Computed values

the reaction Ru(PhEt)(chd)* → Ru(PhEt)* + chd* on Ru(10-15) precovered with 5.9 CO per nm² (1.69 nm² cell, PhEt: ethylbenzene, chd: 1,3-cyclohexadiene) was studied in harmonic transition-state theory on optB88-vdW//rev-vdW-DF2 (remark: the same calculation in rev-vdW-DF2 missed its lab check on clean surfaces' barriers; the barrier may be far too high, as the path may not begin at the reactant's lowest pose; the barrier may be far too high, as the top wasn't joined to the reactant; no saddle, as the path falls straight to the products; may be too fast, as any rise to the separated fragments isn't counted), where its log₁₀ of the reaction probability per gas-surface collision at 300 °C, without blocking by the layer equals 0.0.

Within harmonic transition-state theory on RPBE//rev-vdW-DF2, the dissociation of adsorbed CH3CH2I into adsorbed C2H5 and I on F-precovered Mo(110) (10.7 F atoms per nm²) (simulation cell of 1.12 nm² in the surface plane) (remark: the layer has a lower arrangement that the search missed; the layer rearranges into a higher form than its reference, and a lower one may exist; any barrier to entering the layer is left out; further bonds break past the saddle) is found to have a log₁₀ of the reaction probability per gas-surface collision at 300 °C, without blocking by the layer of -6.0.